First-principles data

Task: estimate the r²SCAN ΔSCF on r²SCAN+rVV10 geometries result for a Ga atom (bonded to 3 C, and to O of the surface) of intact adsorbed GaEt3 on a-Al$_2$O$_3$ with OH coverage of 7.2 nm⁻² (adsorbate coverage of 0.90 per nm²) (remark: its lab check passed, but had no case like this; one small patch, and a learned potential made the glass; the surface is metastable, as it has a lower form; its calibration, in a metal, may not carry over).
Answer: Ga 2p3/2 BE (vs. E$_{vac}$ of the adsorbate-free surface, one-point calibration to experiment) 1121.00 eV

Q: What does HSE06 ΔSCF on r²SCAN+rVV10 geometries give for a surface Ga atom (bonded to 4 O, and to Cl of the adsorbate; 2.1 Å below the adsorbate-free surface's top heavy atom) beside intact adsorbed TiCl4 on clean amorphous InGaZnO$_4$ surface (adsorbate coverage of 0.86 per nm²) (remark: its lab check passed, but had no case like this; one small patch, and a learned potential made the glass; its calibration, in a metal, may not carry over)?
A: The Ga 2p3/2 BE (vs. E$_{vac}$ of the adsorbate-free surface, one-point calibration to experiment) is 1123.77 eV.

Q: What does r²SCAN ΔSCF on r²SCAN+rVV10 geometries give for a surface Ga atom (bonded to 3 N, and to O of the adsorbate; 0.1 Å above the adsorbate-free surface's top heavy atom) beside reacted MeOH (split into CH3O (on Ga) and H (on N)) on bare GaN(10-10) (coverage 1.01 per nm²) (remark: its lab check passed, but had no case like this; its calibration, in a metal, may not carry over; other products may be lower)?
A: The Ga 2p3/2 BE (vs. E$_{vac}$ of the adsorbate-free surface, one-point calibration to experiment) is 1121.70 eV.

Task: estimate the r²SCAN ΔSCF on r²SCAN+rVV10 geometries result for a Ga atom (bonded to 3 C) of gaseous triisopropylgallium (Ga(iPr)3) (isolated-molecule calculation) (remark: its lab check passed, but lacked some of these elements; its calibration, in a metal, may not carry over).
Answer: Ga 2p3/2 CEBE (vs. vacuum, calibrated to one measured line) 1122.53 eV